Calculated properties

formula  case  theory  remark  electron affinity E_vac − E_C (bulk E_C, avg. of both faces) [eV]
isolated slab with 8 metal-atom layers built from bulk P42/nmc HfO2 in the (101) orientation  indices for (a, b, c) = (3.6, 3.6, 5.2) Å, 4 H2O(ads) per 45 Å² on each side  one-shot HSE06 on r2SCAN+rVV10 orbitals and geometries  not checked against measurements; it may have no barrier to the lower form; sensitive to the arrangement of H; only metastable; the k-mesh can miss a band edge  0.05
free-standing (01-11) film of hexagonal La2O3, space group P-3m1, 6 cation layers thick  O-rich ending with 2 added O per face as peroxide per 55 Å² cell, 2×1, hkl relative to a 3.9 Å × 3.9 Å × 6.1 Å cell  one-shot HSE06 on r2SCAN+rVV10 orbitals and geometries  not checked against measurements; the k-mesh can miss a band edge  1.42
substrate-free Hf0.5Zr0.5O2 film 6 cation layers thick, cut parallel to the (100) plane of the antipolar Pbca crystal  1 peroxo-type O adatom(s) per 27 Å² surface cell on each side, layer-by-layer Hf/Zr ordering, indices of the 10.0 × 5.2 × 5.1 Å bulk cell  HSE06 on r2SCAN+rVV10 geometries  not checked against measurements; the k-mesh can miss a band edge  2.98
isolated slab with 8 metal-atom layers built from bulk P42/nmc ZrO2 in the (112) orientation  indexing cell 3.6 Å × 3.6 Å × 5.2 Å, O-to-NH substitution density of 1 per 37 Å² per side  one-shot HSE06 on r2SCAN+rVV10 orbitals and geometries  not checked against measurements; sensitive to the arrangement of H; the k-mesh can miss a band edge  1.46